First-principles data

[ωB97M-V//ωB97X-D3(BJ)] breakup of the free negative ion WH2F⁻ into WHF⁻ and H fragments (remark: not checked against measurements; a ground state's spin is unsure): dissociation energy at 0 K = 2.82 eV
[ωB97M-V//ωB97X-D3(BJ)] W(CO)2(PH3)⁺ → W(CO)(PH3)⁺ + CO (gas phase) (remark: not checked against measurements; unsure, as CCSD(T) disagrees; a ground state's spin is unsure): dissociation energy at 0 K = 1.74 eV
[ωB97M-V//ωB97X-D3(BJ)] the gas-phase dissociation Pd(OH)⁺ → Pd + OH⁺ (remark: not checked against measurements): dissociation energy at 0 K = 6.20 eV
[ωB97M-V//ωB97X-D3(BJ)] dissociation of gaseous TiCl2Br⁺ into TiCl2 and Br⁺ (remark: not checked against measurements; unsure, as CCSD(T) disagrees): dissociation energy at 0 K = 6.24 eV